## beta-BiKS2, P2/m-type order, 50% pairs of dissimilar atoms
revPBE results
energy relative to the R-3m order: 0.000 meV/atom

## FeNi [Imma]
SevenNet-0 (machine-learned potential) results
energy relative to the R-3m order: -22.41 meV/atom

## LiSbTe2 [Imma]
DFT (PBEsol) results
energy relative to the R-3m order: 30.16 meV/atom

## ordered Sc0.5Ga0.5N [Fd-3m]
PBE0 results
remark: doubtful: it includes the strain energy of another functional's geometry
energy relative to the R-3m order: 4.819 meV/atom

## VNbC2 [Fd-3m]
DFT (r2SCAN) results
remark: doubtful: it includes the strain energy of another functional's geometry
energy relative to the R-3m order: 1.099 meV/atom

## ordered AgCl0.5Br0.5 [Imma]
PBE+D3(BJ) results
remark: doubtful: it includes the strain energy of another functional's geometry
energy relative to the R-3m order: 2.455 meV/atom

## CNNb2 [P4/mmm]
vdW-DF results
remark: doubtful: it includes the strain energy of another functional's geometry
energy relative to the R-3m order: 44.14 meV/atom

## TaNbC2 [Imma]
DFT (r2SCAN) results
energy relative to the R-3m order: 1.779 meV/atom

## ordered Ba0.5Sr0.5O [R-3m], atomic ordering with P2/m symmetry
rigid-ion Morse (force field) results
energy relative to the R-3m order: 0.000 meV/atom

## L1₀-ordered AgAu
EAM (force field) results
energy relative to the R-3m order: 10.98 meV/atom

## AlMg [Fd-3m]
MS2 results
remark: doubtful
energy relative to the R-3m order: 11.78 meV/atom